Computed values

Formula & System & Method & Remark & Result \\
\hline
reaction Hf(MeCp)N* → HfN* + (MeCp)* on Hf/N-terminated HfN(100) & - & rev-vdW-DF2 & this method puts whole depositions too far uphill & surface reaction energy ΔE, each adsorbate in its own cell 0.58 eV \\
surface reaction CH3C(CH2)N* → CH3C(CH)N* + H* over θ-CuAl2(101) (Al/Cu termination) & - & optB88-vdW//rev-vdW-DF2 & not checked against measurements; the surface itself rearranges & surface reaction energy ΔE, each adsorbate in its own cell -0.14 eV \\
elementary step CH3C(CH)(O)O* + O* → CH3C(C)(O)O* + OH* on Ir(100) & - & optB88-vdW//rev-vdW-DF2 & not checked against measurements & surface reaction energy ΔE, each adsorbate in its own cell 0.11 eV \\
the reaction CH3CH2CH3* → CH3CHCH3* + H* on Al-terminated Ni2Al3(10-11) & - & r2SCAN+rVV10//rev-vdW-DF2 & not checked against measurements & surface reaction energy ΔE, each adsorbate in its own cell -0.47 eV \\
the reaction CF2* → CF* + F* on Rh(100) & - & optB88-vdW//rev-vdW-DF2 & not checked against measurements & surface reaction energy ΔE, each adsorbate in its own cell -0.86 eV \\
reaction SiH3Cl* → SiH2Cl* + H* on Si-terminated PtSi(011) (axes b < a < c) precovered with 3.8 CH3 per nm² & periodic surface cell of 1.58 square nanometres & RPBE//rev-vdW-DF2 & not checked against measurements & surface reaction energy ΔE, each adsorbate in its own cell -1.22 eV \\
(111)-oriented germanium in which every top surface atom carries one Br atom & etch step (*Ge)3GeBr + H(g) → (*Ge)2GeHBr + *Ge• (H• breaking the Ge-Ge back bond), lateral cell size: 1.25 nm² & HSE06-D3(BJ)//r2SCAN+rVV10 & not checked against measurements; its electronic state is in doubt & reaction energy ΔEr (product relative to isolated reactants) -0.51 eV \\
CH3N(CH)CH2(ads) → CH3NCH2(ads) + CH(ads) on NiAl(100) with Al termination & - & r2SCAN+rVV10//rev-vdW-DF2 & not checked against measurements & surface reaction energy ΔE, each adsorbate in its own cell -0.61 eV \\
hydroxylated monoclinic HfO2(-111), with 2.3 terminal OH and 2.3 bridging OH per nm² & reaction O-SiH3* + H2O → O-SiH2(OH)* + H2 (co-reactant's ligand exchange; following O-H* + SiH3(NiPr2) → O-SiH3* + HNiPr2; the grafted Si is bonded to two O of the surface), computational cell spanning 1.31 nm^2 & r2SCAN+rVV10 & not checked against measurements; a state may be no true minimum & reaction energy from isolated reactants to adsorbed products (before desorption) -1.92 eV; E_des of the gas-phase product 0.19 eV \\
bare GaP(110) & etch step CF4(g) → CF3 (near the surface, with no covalent bond to it) + F (on 1 Ga) (CF4 breaking its C-F bond), 1.25 nm² cell & r2SCAN+rVV10 & not checked against measurements; its electronic state is in doubt & ΔE from the separated reactants to the product 1.54 eV \\
TiCl* dissociation to Ti* + Cl* on Al-terminated Al3Ti(110) at a preadsorbed Al(CH3) density of 5.7 nm⁻² & periodic surface cell of 1.4 square nanometres & RPBE//rev-vdW-DF2 & this method puts whole depositions too far uphill; the layer rearranges into a lower form than its reference; an adsorbed state may be short-lived; the layer has a lower arrangement that the search missed; the search may have missed a lower arrangement of the layer & surface reaction energy ΔE, each adsorbate in its own cell 0.25 eV \\
dried amorphous SiO2, with strained, exposed Si and 1.4 free OH per nm² & reaction O-H* + SiH3(NiPr2) → O-SiH3* + HNiPr2 (first ligand exchange), computational cell spanning 1.45 nm^2 & HSE06-D3(BJ)//r2SCAN+rVV10 & not checked against measurements; one patch of a glass that a learned potential made & ΔE from infinitely separated reactants to infinitely separated products -0.84 eV; energy of the separated products relative to the separated reactants for the best site identified -0.90 eV; reaction energy from isolated reactants to adsorbed products (before desorption) -1.56 eV; E_des of the gas-phase product 0.72 eV \\